second intermediate in the aqueous cleavage of the B-N bond of B(OH)2-NHB(NH2)2 (a cluster model of boron nitride) by H3PO4, 3 further explicit waters, etchant at 1 mol/L, associative path; at this point: adduct; B3LYP-D4/C-PCM; interatomic distance r(B-N) for the bond to the departing group: 1.642 Å
amorphous HfO2 with 6.7 OH per nm², C atom (bonded to 3 H and In; one of 3 alike) of intact adsorbed InMe3, coverage 0.84 per nm²; HSE06 ΔSCF on r2SCAN+rVV10 geometries (remark: not checked against measurements; one small patch, and a learned potential made the glass); shift in carbon 1s binding energy from that of carbon bonded to 3 H and In in trimethylindium vapour: -2.08 eV
Σ17 (223) symmetric tilt CSL boundary about the [1-10] axis in fcc Ir; r²SCAN (remark: this method missed its lab check); interfacial energy of the grain boundary: 1.416 J/m²; excess volume per unit area: 0.20 Å
platinum (111) surface with adsorbed NH2, A = 1.29 nm²; RPBE//rev-vdW-DF2 (remark: the surface itself rearranges; at best metastable in rev-vdW-DF2); integral formation energy per adsorbate at 14.0 nm⁻², NH3(g)/H2(g) references: 1.35 eV